formula & symmetry & system & theory & remark & result \\
\hline
monoclinic HgAgRbSe$_{2}$(010) surface & No. 12 & 8.8 Å slab & DFT-PBEsol & - & calculated energy band gap 1.2 eV \\
monoclinic HgCsFCl$_{2}$ & No. 11 & - & DFT-PBEsol & - & ΔE$_{f}$ -1.5 eV atom⁻¹ \\
monoclinic Ga$_{4}$Ag$_{2}$As$_{2}$SeS$_{3}$ & No. 5 & - & DFT-PBEsol & - & bulk modulus 67 GPa \\
trigonal Hf$_{4}$Sb$_{2}$AsP(11-20) surface & No. 164 & 9.5 Å slab & DFT-HSE06 & - & DOS near E$_{F}$ (about ±0.2 eV) 0.249 states/eV per atom \\
wurtzite InP & P63mc & Na substituting for In, 1 in 18 & DFT-PBEsol & doubtful: the moment doesn't fit the electron count, so bands are partly filled on this k-mesh & net μ$_{spin}$ per cell 0.750 Bohr magnetons; largest local magnetic moment (spin contribution) 0.123 Bohr magnetons \\
tetragonal Al$_{5}$Ni$_{2}$Pt$_{2}$Rh(110) surface & No. 123 & 4.2 Å slab & r2SCAN+rVV10 & - & workfunction 4.9 eV \\
AgCu & R-3m & Cd substituting for Ag (site 3 of 3), 6.67% Cd & r2SCAN+SOC & - & DOS near E$_{F}$ (about ±0.4 eV) 0.267 states/eV per atom \\
trigonal Mo$_{2}$Nb$_{2}$S$_{7}$Se & No. 156 & neutral missing sulfur atom (site 6 of 7), pure-element reservoirs, 36-atom supercell & r2SCAN+D3(BJ) & - & E$_{form}$ 3.6 eV \\
orthorhombic GaNb$_{6}$Ti & No. 38 & tantalum at the titanium position, 1/4 substitution & SevenNet-l3i5 (machine-learned potential) & - & ΔE$_{sub}$ 0.2 eV \\
rhombohedral BiSnAg & No. 166 & neutral native silver interstitial, 24-atom host supercell & DFT-r2SCAN & - & DOS near E$_{F}$ (about ±0.4 eV) 0.280 states/eV per atom \\
rhombohedral Zn$_{3}$CdMgTe$_{5}$(11-20) surface & No. 160 & 4.4 Å slab & PET-OMat-S+D3(BJ) (machine-learned potential) & - & surface formation energy 0.4 J/m2 \\
Ta2VO6 & C2/m & - & DFT-PBEsol & doubtful: the gap is so narrow that the bands may be inverted & electron effective mass m* 1.12 m_0 \\
LaPdAg2In4 & R-3m & (10-10) surface, 5.4 Å film & AM05 & doubtful: it includes the strain energy of another functional's geometry & surface formation energy 0.9 J/m2 \\
triclinic SnSc$_{7}$O$_{12}$ & No. 1 & short dopant–dopant distance & DFT-HSE06 & doubtful: the reference from which the result counts may be unsound & energy of the pair relative to the two isolated defects -1.204 eV \\
V5Ir & Cmmm & (100) surface, 8.5 Å film & r2SCAN+SOC & - & workfunction 4.9 eV \\
Sr3GeO & Pnma & (100) surface, 10.6 Å film & DFT-PBEsol & - & ionization potential (IP) 1.9 eV \\